First-principles data

When the reaction 1/2 O2(g) → O(surface) on initially unpassivated tantalum (110) surface with oxygen adsorbed to an areal density of 13.0 atoms/nm² (0.92 nm² cell) is calculated with r2SCAN+rVV10 (remark: this method missed its lab check), the mean energy of reaction for building up this coverage from zero is -4.98 eV and the mean differential reaction energy over the coverage step from 9.8 per nm² to this coverage is -4.40 eV.
We ran RPBE on rescaled r2SCAN geometries on a freestanding 0.21 nm thick membrane with (110) surface orientation, made of purple plague (Fm-3m, #225) (1 atomic layer, 300 K, current along [1-10]) (remark: not checked against measurements) and found that its ballistic conductance per unit width is 4.43 G₀/nm, its Sharvin conductance per unit area is 1.59 ×10¹⁵ S/m², its ballistic G/A as a fraction of the bulk value is 2.28 and its conductivity ratio σ/σ_bulk assuming equal, constant relaxation times is 1.75.